Q: What does rev-vdW-DF2 give for ordered Ni₂CuIn₀.₅Ga₀.₅ (#139)?
A: The formation energy from the elements is -0.15 eV per atom.